Computed values

Crystal, System, Theory, DOS within ~0.4 eV of EF [states/eV per atom]
simple cubic Ge, "neutral interstitial B, periodic cell with 32 atoms", r²SCAN, 0.418